Simulation summary

Calculations on RuO4 adsorbed on the clean Cu2O(111) surface (molecularly adsorbed at 0.81 per nm²) with rev-vdW-DF2//r²SCAN+rVV10 (remark: not checked against measurements; partly dissociated, with a bond stretched by over 18%; a bond of the surface opens) yield an adsorption energy (negative if bound) of -1.38 eV.

With RPBE-D3//r²SCAN+rVV10, we obtain for acetylacetone (enol) adsorbed on amorphous HfO2 with 6.7 F per nm² (coverage 0.84 per nm², intact) (remark: not checked against measurements; one small patch, and a learned potential made the glass; the surface is metastable, as it has a lower form) an adsorption energy (negative if bound) of -1.34 eV.

Calculations on Hf(OEt)4 adsorbed on bare Ru(0001) (coverage 0.63 per nm², intact) with r²SCAN+rVV10 (remark: this method missed its lab check; counts from the monomer, though the vapour can be largely dimers) yield an adsorption energy (negative if bound) of -3.40 eV.

With vdW-DF2, we obtain for HCl adsorbed on the clean NiAl(110) surface (molecularly adsorbed at 1.08 per nm²) (remark: the same calculation in r2SCAN+rVV10 missed its lab check) an adsorption energy (negative if bound) of -0.21 eV.

With ωB97M-V//r²SCAN+rVV10, we obtain for WOCl4 adsorbed on the hydroxylated anatase TiO2 (001) surface (4.7 terminal OH nm⁻²) (molecularly adsorbed at 0.78 per nm²) (remark: not checked against measurements; the real surface's reconstruction is left out) an adsorption energy (negative if bound) of -1.23 eV.

With ωB97M-V//r²SCAN+rVV10, we obtain for H2S adsorbed on hydroxylated α-Al2O3(1-102), with 4.1 terminal OH and 4.1 bridging OH per nm² (coverage 0.82 per nm², intact) (remark: not checked against measurements; at best metastable, as a reacted form is lower in r2SCAN+rVV10) an adsorption energy (negative if bound) of -0.87 eV.

Calculations on MoCp(CO)2(NO) adsorbed on Mo(111) with optB88-vdW//rev-vdW-DF2 (remark: the same calculation in rev-vdW-DF2 missed its lab check) yield an adsorption energy E_ads (negative = bound) of -5.32 eV and an E_form (ref. Mo(s), CH4(g), H2O(g), NH3(g), H2(g)) of 6.10 eV.

With ωB97M-V//r²SCAN+rVV10, we obtain for C2H6 precursor or reactant on a fluorinated monoclinic ZrO2(-111) surface with 18.0 fluorine atoms per nm² (molecularly adsorbed at 0.75 per nm²) (remark: not checked against measurements; the surface is metastable, as it has a lower form) an adsorption energy (negative if bound) of -0.29 eV.

With r²SCAN+rVV10, we obtain for SiCl4 on wurtzite ZnO(0001) fluorinated with 5.6 nm⁻² bridging F (molecularly adsorbed at 0.92 per nm²) (remark: not checked against measurements; the slab has an unscreened polarization field; at best metastable, as a reacted form is lower in r2SCAN+rVV10; a bond of the surface opens) an adsorption energy (negative if bound) of -1.44 eV.

Calculations on SiH2Cl2 adsorbed on Ge(100)-(2×1), with one Cl on each dimer atom (coverage 0.78 per nm², intact) with r²SCAN+rVV10 (remark: not checked against measurements) yield an adsorption energy (negative if bound) of -0.25 eV.

Calculations on HF on AlN(0001) with 75% of top Al sites capped by OH and 25% by H2O (molecularly adsorbed at 1.00 per nm²) with rev-vdW-DF2//r²SCAN+rVV10 (remark: not checked against measurements; the slab has an unscreened polarization field; the surface is metastable, as it has a lower form; at best metastable, as a reacted form is lower in r2SCAN+rVV10) yield an adsorption energy (negative if bound) of -0.89 eV.

With rev-vdW-DF2//r²SCAN+rVV10, we obtain for Ru(EtCp)2 adsorbed on bare amorphous InGaZnO4 (molecularly adsorbed at 0.86 per nm²) (remark: not checked against measurements; one small patch, and a learned potential made the glass; a bond of the surface opens) an adsorption energy (negative if bound) of -1.50 eV.

Calculations on atomic Cl adsorbed on Si0.5Ge0.5(100)-(2×1), with one H on each dimer atom (coverage 0.82 per nm²) with HSE06-D3//r²SCAN+rVV10 (remark: not checked against measurements; one random arrangement of the alloy; a bond of the surface opens) yield an adsorption energy (negative if bound) of -2.24 eV and an adsorption energy E_ads, with ½ E(Cl2) as the adsorbate reference of -0.92 eV.

Calculations on SiMe4 adsorbed on amorphous SiO2 with 4.1 Si-CH3 per nm² (molecularly adsorbed at 0.69 per nm²) with ωB97M-V//r²SCAN+rVV10 (remark: not checked against measurements; one small patch, and a learned potential made the glass) yield an adsorption energy (negative if bound) of -0.42 eV.

With rev-vdW-DF2, we obtain for SiCl2F2* on Si-terminated Mo5Si3(110) (remark: this method missed its lab check) an adsorption energy E_ads (negative = bound) of -0.34 eV and a reaction energy of formation from gaseous HF, SiH4, HCl and H2 of -4.47 eV.

With optB88-vdW//rev-vdW-DF2, we obtain for Cu(111) with adsorbed AlH2Cl (remark: the same calculation in rev-vdW-DF2 missed its lab check) an adsorption energy E_ads (negative = bound) of -1.53 eV and a formation energy (reference species: Al(s), HCl(g), H2(g)) of -1.93 eV.